Calculated properties

At the HSE level, Co3NbSi4 [R3] (remark: without LO-TO splitting) shows a top zone-centre optical mode of 447 1/cm.